DFT results

Compound & System & Method & Remark & Size of the largest atomic moment that opposes the main one (in its PAW sphere) [μB] & Size of the largest atomic moment (in its PAW sphere) [μB] \\
\hline
one NH3 molecule on free-standing graphene with a six-atom hole (one ring) & dissociated and chemisorbed & HSE06-D3(BJ) on r2SCAN+rVV10 geometries & one such state, which may not be the lowest & 0.55 & 0.55 \\